Calculated properties

crystal  system  functional  remark  result
β-Si$_3$N$_4$(10$\bar{1}$0) (4.5 NH$_2$/nm², 4.5 NH/nm²)  Zn atom (bonded to 2 C, and to N of the surface) of intact adsorbed ZnEt2, coverage 0.76 per nm²  r²SCAN+rVV10  -  shortest Zn–C bond length 1.98 Å; longest Zn–C bond length 1.99 Å; adsorbate–surface Zn–N bond length 2.16 Å; perpendicular height above the outermost heavy atom of the adsorbate-free substrate 0.7 Å
amorphous multicomponent oxide with In, Ga and Zn cations in a mole ratio of 1:4:1  Ga atom (neighbours O at 1.81, 1.84, 1.88 and 1.98 Å; nearest metal Zn at 2.82 Å; 2.61 Å from the defect) at interstitial H (charge +1; as a hydroxyl; nearest metals Ga at 2.5 Å, Ga at 2.6 Å, Ga at 2.6 Å, Ga at 3.1 Å and Ga at 3.2 Å)  HSE06 ΔSCF on r²SCAN geometries  not checked against measurements; a learned potential made the glass; without the cell's charged background, about 0.2 eV higher per unit of positive charge  Ga 2p core-level binding energy shift relative to the Ga average in the defect-free film 0.48 eV
prereaction complex for gas-phase formation of Ta(CH$_3$)$_3$(OH)$_2$ and HCl from Ta(CH$_3$)$_3$(OH)Cl and H$_2$O by protonolysis  singlet  PBE0-D3(BJ)//ωB97X-D3(BJ)  not checked against measurements  relative enthalpy at 298 K (vs. separated reactants) -18.2 kJ/mol
AlI* on Al/Cu-terminated η2-CuAl(001), Miller indices in the b < c < a setting  -  rev-vdW-DF2  this method missed its lab check on binding energies  Gibbs free energy change on adsorption (harmonic) at 200 °C and 10 Pa -0.89 eV; Gibbs free energy change on adsorption (harmonic) at 300 °C and 10 Pa -0.64 eV; Gibbs free energy change on adsorption (harmonic) at 400 °C and 10 Pa -0.40 eV